First-principles data

hydroxylated α-cristobalite SiO$_2$(101) with 4.9 single silanols per nm², reaction O-Ge(OEt)3* + Sb(SiMe3)3 → O-Ge(OEt)2(Sb(SiMe3)2)* + SiMe3(OEt) (ligand swap with a co-reactant; following O-H* + Ge(OEt)4 → O-Ge(OEt)3* + EtOH; the grafted Ge is bonded to one O of the surface), in-plane supercell area 1.63 nm² by r2SCAN+rVV10 → d(Ge–Sb) at the TS (bond formed) 2.61 Å, d(Si–O) at the TS (bond formed) 2.08 Å, d(Sb–Si) at the TS (bond cleaved) 2.67 Å, d(Ge–O) at the TS (bond cleaved) 2.14 Å, lower bound on the imaginary frequency of the transition state 109 1/cm